{"formula": "HfSiO4", "sg": "I41/amd", "case": "Al on Si's site next to interstitial H, charge 0, C1 symmetry, atom: the defect's H, with 1 O and 1 Hf as neighbours", "xc": "r2SCAN", "bond angle θ(O-H-Hf) [°]": 62, "H···A distance (A = nearest acceptor faced by O–H, here O) [Å]": 1.96, "O···O distance to the nearest acceptor that the O–H bond points toward [Å]": 2.93, "angle at H between the donor O and the nearest acceptor (O) that the O-H group faces [°]": 166}
{"formula": "m-ZrO₂", "case": "pair made of the H interstitial and a Hf dopant on a Zr site, charge +1, C1 symmetry, atom: the defect's H, with 1 O and 1 Hf as neighbours", "xc": "r2SCAN", "bond angle θ(O-H-Hf) [°]": 67, "H···A distance (A = nearest acceptor faced by O–H, here O) [Å]": 1.95, "O···O distance to the nearest acceptor that the O–H bond points toward [Å]": 2.61, "angle at H between the donor O and the nearest acceptor (O) that the O-H group faces [°]": 123}